CdI2-type iridium ditelluride (scheme: MBD-FI, parts: layers) was studied in the tool for HSE06 with many-body dispersion, where its exfoliation energy E_exf at the HSE06 level with no vdW term equals 24.2 meV/Å^2.

V3O7(OH) in P21/m (scheme: MBD-FI, parts: layers) was studied in HSE06 without dispersion (on r²SCAN+rVV10's structures), where its exfoliation energy E_exf at the HSE06 level with no vdW term equals -2.2 meV/Å^2.